First-principles data

a-InGaZnO4 (low density, 4.75 g/cc), Ga atom (bonded to 4 O at 1.81 to 1.88 Å), defect-free quenched configuration #8
functional: LAK on r²SCAN geometries
remark: such values missed their lab check; a learned potential made the glass
C_Q(⁷¹Ga): 19.2 MHz